{"compound": "amorphous InGaZnO4 of low density (5.53 g/cm³)", "system": "O atom (bonded to 1 Ga and 2 Zn; to 1 Ga and 3 Zn without the defect; 2.24 Å from the defect) at interstitial H (charge -1; as a hydroxyl; nearest metals Zn at 2.4 Å, Zn at 2.4 Å, Ga at 2.5 Å, In at 2.9 Å and Ga at 2.9 Å)", "method": "LAK on r2SCAN geometries", "remark": "such values missed their lab check; a learned potential made the glass; metals trap two of the electrons, and in HSE06 such forms are almost never as stable as charge +1; includes a lasting rearrangement of the glass", "¹⁷O QCC (C_Q) [MHz]": 3.74}
{"compound": "alpha-quartz silicon dioxide", "space_group": "P3_221", "system": "vanadium-for-silicon substitution, charge -1, spin 1, about C2 symmetry, nucleus: O with 2 Si at 1.60 to 1.63 Å, 4.1 Å from the atom with the most spin, mean of 2 alike", "method": "PBEsol on HSE06 geometries", "¹⁷O Fermi contact term [MHz]": -0.98, "¹⁷O anisotropic HFCC A_aniso (A∥ = A_iso + 2A_aniso) [MHz]": -0.20, "¹⁷O nuclear quadrupole coupling e²Qq/h [MHz]": -4.87, "integrated spin magnetization in the atom's Voronoi volume [electrons]": 0.001}